Calculated properties

Within HSE06-D3//r2SCAN+rVV10, SiH3 adsorbed on amorphous HfO2 with 6.7 OH per nm² (coverage 0.84 per nm², intact) (remark: not checked against measurements; one small patch, and a learned potential made the glass) is found to have an E_ad (negative values indicate attraction to the surface) of -1.08 eV.
SiMe2(NMe2)2 adsorbed on α-quartz SiO2(0001) with 9.7 geminal silanols per nm² (undissociated, 0.70 molecules/nm²) was studied in ωB97M-V//r2SCAN+rVV10 (remark: the same calculation in r2SCAN+rVV10 missed its lab check), where its E_ad (negative values indicate attraction to the surface) equals -0.68 eV.
TiI₃ adsorbed on TiN(100) exposing both N and Ti atoms was studied in rev-vdW-DF2 (remark: this method missed its lab check), where its adsorption energy, with more negative values meaning stronger binding equals -3.56 eV and its reaction energy of formation from solid titanium, gaseous HI and gaseous H₂ equals -5.95 eV.
SiH2Cl2 adsorbed on Co/Si-terminated CoSi(100) precovered with 8.5 Cl per nm² (1.17 nm² cell) was studied in optB88-vdW//rev-vdW-DF2 (remark: the same calculation in rev-vdW-DF2 missed its lab check on clean surfaces; the surface itself rearranges; it may split as it lands), where its adsorption energy, with more negative values meaning stronger binding equals -0.43 eV.